First-principles data

tetragonal Au₄VHf (space group P4/mmm, No. 123) by GGA-PBEsol -> lowest zone-center optical phonon frequency (negative if imaginary) 60.36 cm-1
tetragonal AgYLaCa (space group P4mm, No. 99) by SevenNet-l3i5 (machine-learned potential) -> lowest zone-center optical phonon frequency (negative if imaginary) 49.49 cm-1
orthorhombic Zn₂Au₂Mg₃ (space group Cmmm, No. 65) by PET-MAD-S 1.6 (machine-learned potential) -> lowest zone-center optical phonon frequency (negative if imaginary) 44.58 cm-1
orthorhombic Ga₂AuBa (space group Cmcm, No. 63) by PET-MAD-S 1.6 (machine-learned potential) -> lowest zone-center optical phonon frequency (negative if imaginary) 50.70 cm-1
orthorhombic Al₃MoTi₂ (space group Cmmm, No. 65) by PET-OMat-S (machine-learned potential) -> lowest zone-center optical phonon frequency (negative if imaginary) 183.8 cm-1
L10 IrTa by PET-OMat-S (machine-learned potential) -> lowest zone-center optical phonon frequency (negative if imaginary) 117.9 cm-1
orthorhombic SnNiCuAg (space group Ama2, No. 40) by SevenNet-l3i5 (machine-learned potential) -> lowest zone-center optical phonon frequency (negative if imaginary) 46.49 cm-1
orthorhombic AlNiCa (space group Pbcm, No. 57) by SevenNet-l3i5 (machine-learned potential) -> lowest zone-center optical phonon frequency (negative if imaginary) 48.76 cm-1
orthorhombic Ga₂IrO₆ (space group Pnnm, No. 58) by MACE-MPA-0 (machine-learned potential) -> lowest zone-center optical phonon frequency (negative if imaginary) 65.17 cm-1
tetragonal Co₂CsP₂ (space group I4/mmm, No. 139) by GGA-PBEsol -> lowest zone-center optical phonon frequency (negative if imaginary) 75.63 cm-1
orthorhombic Ti₂HfN (space group Cmmm, No. 65) by MACE-MPA-0 (machine-learned potential) -> lowest zone-center optical phonon frequency (negative if imaginary) 104.4 cm-1
rhombohedral GaZn₈Au₆ (space group R-3, No. 148) by GGA-PBEsol -> lowest zone-center optical phonon frequency (negative if imaginary) 34.68 cm-1
tetragonal In₅N₂P₂Sb (space group I-4m2, No. 119) by GGA-PBEsol -> lowest zone-center optical phonon frequency (negative if imaginary) 31.53 cm-1
CdZn4Se2Te3 (space group Cm) by Stillinger-Weber (force field) -> lowest zone-center optical phonon frequency (negative if imaginary) 54.25 cm-1
orthorhombic Ni₃PtCo₂ (space group Amm2, No. 38) by EAM (force field) -> lowest zone-center optical phonon frequency (negative if imaginary) 83.43 cm-1
cubic AlCuPt (space group F-43m, No. 216) by EAM (force field) -> lowest zone-center optical phonon frequency (negative if imaginary) 181.9 cm-1
tetragonal NiCoLaP₂ (space group I-4m2, No. 119) by GGA-PBEsol -> lowest zone-center optical phonon frequency (negative if imaginary) 122.7 cm-1
tetragonal Li₂RbF₃ (space group I4/mmm, No. 139) by GGA-PBEsol -> lowest zone-center optical phonon frequency (negative if imaginary) 96.90 cm-1, relative permittivity εr (electronic contribution, averaged over directions) 2.193, static refractive index n(0) averaged over directions 1.481, ne − no 0.001
trigonal CdCa₂I₆ (space group P-31m, No. 162) by rVV10 -> lowest zone-center optical phonon frequency (negative if imaginary) 36.03 cm-1
orthorhombic Al₂GaPdLa (space group Imm2, No. 44) by GGA-PBEsol -> lowest zone-center optical phonon frequency (negative if imaginary) 74.61 cm-1
trigonal Ni₃PdPt₂ (space group P3m1, No. 156) by GGA-PBEsol -> lowest zone-center optical phonon frequency (negative if imaginary) 48.87 cm-1
orthorhombic NiPd₂ (space group Immm, No. 71) by MEAM (force field) -> lowest zone-center optical phonon frequency (negative if imaginary) 130.7 cm-1
tetragonal NiPt₄V₅ (space group P4/mmm, No. 123) by PET-OMat-S (machine-learned potential) -> lowest zone-center optical phonon frequency (negative if imaginary) 49.40 cm-1
orthorhombic Al₂CuNi₂Ti (space group Amm2, No. 38) by GGA-PBEsol -> lowest zone-center optical phonon frequency (negative if imaginary) 48.62 cm-1
Co4Pt3 (space group I4/mmm) by GGA-PBEsol -> lowest zone-center optical phonon frequency (negative if imaginary) 66.82 cm-1
La5CoAu2 (space group Pbam) by GGA-PBEsol -> lowest zone-center optical phonon frequency (negative if imaginary) 26.67 cm-1
hexagonal Al₂PtIrMg₄ (space group P-6m2, No. 187) by PET-OMat-S (machine-learned potential) -> lowest zone-center optical phonon frequency (negative if imaginary) 72.81 cm-1
Pb3S2Se (space group P21/m) by GGA-PBEsol -> lowest zone-center optical phonon frequency (negative if imaginary) 38.58 cm-1
Y3FeAl3Sn2 (space group P-62m) by GGA-PBEsol -> lowest zone-center optical phonon frequency (negative if imaginary) 109.2 cm-1
tetragonal CuAgSb (space group P4/nmm, No. 129) by PET-OMat-S (machine-learned potential) -> lowest zone-center optical phonon frequency (negative if imaginary) 50.01 cm-1
trigonal TiCsO₆I (space group P312, No. 149) by GGA-PBEsol -> lowest zone-center optical phonon frequency (negative if imaginary) 54.83 cm-1
HfFePtAl (space group F-43m) by MACE-MPA-0 (machine-learned potential) -> lowest zone-center optical phonon frequency (negative if imaginary) 131.6 cm-1